r2SCAN+rVV10 run on tetragonal-phase (P4mm) PbTiO3(001) with RuO2-terminated SrRuO3(001) top and bottom contacts shorted together, 9 cation planes thick, ending in PbO, cubic perovskite SrRuO3 strained to fit the film, abrupt single-domain model, at the interface that the polarization points away from (remark: not checked against measurements) finished: surface density of contacts between the film's O and the electrode's Ru = 6.6 per nm², minimum d(O–Ru) across the interface (film O, electrode Ru) = 1.99 Å, interatomic distance averaged over O(film)···Ru(electrode) contacts = 1.99 Å, surface density of contacts between the film's Pb and the electrode's Ru = 26.6 per nm², minimum d(Pb–Ru) across the interface (film Pb, electrode Ru) = 3.47 Å, interatomic distance averaged over Pb(film)···Ru(electrode) contacts = 3.47 Å
r2SCAN+rVV10 run on ferroelectric Pca2_1 Hf0.5Zr0.5O2(111) film sandwiched between Ru(0001) electrodes under short-circuit conditions, 6 cation planes thick, ordered alloy, hcp Ru strained to fit the film, abrupt single-domain model, polarization counted from cubic fluorite, with 1/2 O removed and 1/2 F added for each outermost cation at its top interface, polarized toward the top interface, at the interface that the polarization points toward (remark: not checked against measurements) finished: surface density of contacts between the film's O and the electrode's Ru = 4.4 per nm², minimum d(O–Ru) across the interface (film O, electrode Ru) = 2.03 Å, interatomic distance averaged over O(film)···Ru(electrode) contacts = 2.07 Å, surface density of contacts between the film's Hf and the electrode's Ru = 15.5 per nm², minimum d(Hf–Ru) across the interface (film Hf, electrode Ru) = 2.86 Å, interatomic distance averaged over Hf(film)···Ru(electrode) contacts = 3.28 Å
r2SCAN+rVV10 run on short-circuited RuO2(100)/Pca2_1-Hf0.5Zr0.5O2(001)/RuO2(100) heterostructure with each electrode terminated by its O plane, 4 cation planes thick, ordered alloy, rutile RuO2 strained to fit the film, abrupt single-domain model, polarization counted from cubic fluorite, polarity named as it started, at the interface that the polarization points away from (remark: not checked against measurements; the film distorted out of its phase; the film reconstructed here) finished: surface density of contacts between the film's O and the electrode's Ru = 7.6 per nm², minimum d(O–Ru) across the interface (film O, electrode Ru) = 1.85 Å, interatomic distance averaged over O(film)···Ru(electrode) contacts = 1.96 Å, surface density of contacts between the film's Hf and the electrode's O = 6.3 per nm², minimum d(Hf–O) across the interface (film Hf, electrode O) = 2.07 Å, interatomic distance averaged over Hf(film)···O(electrode) contacts = 2.31 Å
r2SCAN+rVV10 run on a shorted capacitor of tetragonal (P4mm) BaTiO3 (001) between RuO2-ended SrRuO3(001) electrodes, 17 cation planes thick, ending in BaO, cubic perovskite SrRuO3 strained to fit the film, abrupt single-domain model, with Sr in place of all the outermost cations at its top interface, polarized away from the top interface, at the interface that the polarization points away from (remark: not checked against measurements) finished: surface density of contacts between the film's O and the electrode's Ru = 6.4 per nm², minimum d(O–Ru) across the interface (film O, electrode Ru) = 1.93 Å, interatomic distance averaged over O(film)···Ru(electrode) contacts = 1.93 Å, surface density of contacts between the film's Sr and the electrode's O = 25.4 per nm², minimum d(Sr–O) across the interface (film Sr, electrode O) = 2.83 Å, interatomic distance averaged over Sr(film)···O(electrode) contacts = 2.83 Å